Within rev-vdW-DF2, solid Er2(OtBu)2(C5H5)4 (molecular crystal, space group P21/c, 2 formula units per primitive cell) (remark: this method missed its lab check on differences between like compounds; melting and decomposition are ignored; this method overstates metal-organics' vapor pressures, on average over tenfold; a very soft mode may overstate the entropy and pressure; this functional's sublimation energies depend on the pseudopotentials) is found to have a log10 of the vapor pressure in Pa (25 °C) of -11.7, a log10 of the vapor pressure in Pa (225 °C) of 0.6, a log10 of the vapor pressure in Pa (275 °C) of 2.2, a log10 of the vapor pressure in Pa (325 °C) of 3.6 and a sublimation temperature at a vapor pressure of 1 Torr of 545 K.

solid Fe(C5H4Cl)2 (C5H4Cl has SMILES Clc1cc[cH-]c1) (C2/c phase, molecular solid, 2 formula units in each primitive cell) was studied in r2SCAN-D4//rev-vdW-DF2 (remark: the same calculation in rev-vdW-DF2 missed its lab check on differences between like compounds; melting and decomposition are ignored; this method overstates metal-organics' vapor pressures, on average over tenfold), where its log10 of the vapor pressure in Pa (25 °C) equals 1.1, its log10 of the vapor pressure in Pa (50 °C) equals 2.3, its log10 of the vapor pressure in Pa (100 °C) equals 4.1, its log10 of the vapor pressure in Pa (150 °C) equals 5.4 and its sublimation temperature at a vapor pressure of 1 Torr equals 320 K.

solid Mn(C7H11)(PMe3)(CO)2 (C7H11 has SMILES C=C(C)[CH-]C(=C)C) (crystal of discrete molecules packed in Pnma, primitive cell of 4 f.u.) was studied in r2SCAN-D4//rev-vdW-DF2 (remark: the same calculation in rev-vdW-DF2 missed its lab check on differences between like compounds; melting and decomposition are ignored; this method overstates metal-organics' vapor pressures, on average over tenfold; a very soft mode may overstate the entropy and pressure), where its log10 of the vapor pressure in Pa (25 °C) equals 0.0, its log10 of the vapor pressure in Pa (50 °C) equals 1.3, its log10 of the vapor pressure in Pa (100 °C) equals 3.4, its log10 of the vapor pressure in Pa (150 °C) equals 5.0 and its sublimation temperature at a vapor pressure of 1 Torr equals 341 K.

Within r2SCAN+rVV10//rev-vdW-DF2, solid Zn4(C5H9O)4(Et)4 (C5H9O has SMILES [O-]CC1CCC1) (molecular crystal, space group I41/a, 2 formula units per primitive cell) (remark: the same calculation in rev-vdW-DF2 missed its lab check on differences between like compounds; melting and decomposition are ignored) is found to have a log10 of the vapor pressure in Pa (25 °C) of -13.0, a log10 of the vapor pressure in Pa (175 °C) of -1.4, a log10 of the vapor pressure in Pa (225 °C) of 0.9, a log10 of the vapor pressure in Pa (275 °C) of 2.8 and a sublimation temperature at a vapor pressure of 1 Torr of 530 K.

solid Ga2(C5H4N)2(Me)4 (C5H4N has SMILES [c-]1ccccn1) (molecular crystal, space group C2/c, 4 formula units per primitive cell, an ordered model of a disordered crystal) was studied in rev-vdW-DF2 (remark: this method missed its lab check on differences between like compounds; melting and decomposition are ignored; this method overstates metal-organics' vapor pressures, on average over tenfold; this functional's sublimation energies depend on the pseudopotentials), where its log10 of the vapor pressure in Pa (25 °C) equals -3.6, its log10 of the vapor pressure in Pa (100 °C) equals 0.5, its log10 of the vapor pressure in Pa (150 °C) equals 2.3, its log10 of the vapor pressure in Pa (200 °C) equals 3.8 and its sublimation temperature at a vapor pressure of 1 Torr equals 417 K.

solid Re(C10H8N)(CO)3 (C10H8N has SMILES C1=C[N-]C(=C2C=CC=C2)C=C1) (P21/c phase, molecular solid, 4 formula units in each primitive cell) was studied in rev-vdW-DF2 (remark: this method missed its lab check on differences between like compounds; melting and decomposition are ignored; this method overstates metal-organics' vapor pressures, on average over tenfold; a very soft mode may overstate the entropy and pressure; this functional's sublimation energies depend on the pseudopotentials), where its log10 of the vapor pressure in Pa (25 °C) equals -2.4, its log10 of the vapor pressure in Pa (50 °C) equals -0.8, its log10 of the vapor pressure in Pa (100 °C) equals 1.7, its log10 of the vapor pressure in Pa (150 °C) equals 3.5 and its sublimation temperature at a vapor pressure of 1 Torr equals 384 K.

solid Ir(C5Me5)(cod) (molecular crystal, space group P21/c, Z = 4 in the primitive cell, hypothetical structure based on the Co analogue) was studied in rev-vdW-DF2 (remark: this method missed its lab check on differences between like compounds; melting and decomposition are ignored; this method overstates metal-organics' vapor pressures, on average over tenfold; this functional's sublimation energies depend on the pseudopotentials), where its log10 of the vapor pressure in Pa (25 °C) equals -2.3, its log10 of the vapor pressure in Pa (75 °C) equals 0.4, its log10 of the vapor pressure in Pa (125 °C) equals 2.4, its log10 of the vapor pressure in Pa (175 °C) equals 3.9 and its sublimation temperature at a vapor pressure of 1 Torr equals 392 K.

Within rev-vdW-DF2, solid Zr2(acac)2(OiPr)6 (molecular crystal in the P-1 structure, primitive cell of 1 formula unit) (remark: this method missed its lab check on differences between like compounds; melting and decomposition are ignored; this method overstates metal-organics' vapor pressures, on average over tenfold; the volume may be wrong, to judge by measurements; this functional's sublimation energies depend on the pseudopotentials) is found to have a log10 of the vapor pressure in Pa (100 °C) of -0.5.

solid Ga(C7H14NOS)3 (C7H14NOS has SMILES CC(C)N(C(=O)[S-])C(C)C) (molecular crystal, space group P-1, 2 formula units per primitive cell, hypothetical packing copied from the In analogue) was studied in r2SCAN-D4//rev-vdW-DF2 (remark: the same calculation in rev-vdW-DF2 missed its lab check on differences between like compounds; melting and decomposition are ignored; this method overstates metal-organics' vapor pressures, on average over tenfold; the molecule's bonding changes as it leaves the crystal), where its log10 of the vapor pressure in Pa (25 °C) equals -5.5, its log10 of the vapor pressure in Pa (175 °C) equals 3.2, its log10 of the vapor pressure in Pa (225 °C) equals 4.9, its log10 of the vapor pressure in Pa (275 °C) equals 6.3 and its sublimation temperature at a vapor pressure of 1 Torr equals 422 K.

solid Cu3(C9H24N3Si2)2(hmds) (C9H24N3Si2 has SMILES CN(C)C(=N[Si](C)(C)C)[N-][Si](C)(C)C) (C2/c phase, molecular solid, 2 formula units in each primitive cell) was studied in PBE0-D4//rev-vdW-DF2 (remark: the same calculation in rev-vdW-DF2 missed its lab check on differences between like compounds; melting and decomposition are ignored; this method overstates metal-organics' vapor pressures, on average over tenfold), where its log10 of the vapor pressure in Pa (25 °C) equals -6.5, its log10 of the vapor pressure in Pa (200 °C) equals 2.9, its log10 of the vapor pressure in Pa (250 °C) equals 4.4, its log10 of the vapor pressure in Pa (300 °C) equals 5.7 and its sublimation temperature at a vapor pressure of 1 Torr equals 450 K.

solid Cr(C7H5F3)(C7H5N) (C7H5F3 has SMILES FC(F)(F)c1ccccc1, C7H5N has SMILES N#Cc1ccccc1) (P21/c phase, molecular solid, 4 formula units in each primitive cell) was studied in PBE0-D4//rev-vdW-DF2 (remark: the same calculation in rev-vdW-DF2 missed its lab check on differences between like compounds; melting and decomposition are ignored; this method overstates metal-organics' vapor pressures, on average over tenfold), where its log10 of the vapor pressure in Pa (25 °C) equals -0.8, its log10 of the vapor pressure in Pa (75 °C) equals 1.6, its log10 of the vapor pressure in Pa (125 °C) equals 3.4, its log10 of the vapor pressure in Pa (175 °C) equals 4.8 and its sublimation temperature at a vapor pressure of 1 Torr equals 362 K.

solid Fe2(C3H6Se2)(CO)6 (C3H6Se2 has SMILES [Se-]CCC[Se-]) (molecular crystal, space group P21, 2 formula units per primitive cell, an ordered model of a disordered crystal) was studied in r2SCAN+rVV10//rev-vdW-DF2 (remark: the same calculation in rev-vdW-DF2 missed its lab check on differences between like compounds; melting and decomposition are ignored), where its log10 of the vapor pressure in Pa (25 °C) equals -2.3, its log10 of the vapor pressure in Pa (75 °C) equals 0.5, its log10 of the vapor pressure in Pa (125 °C) equals 2.5 and its sublimation temperature at a vapor pressure of 1 Torr equals 387 K.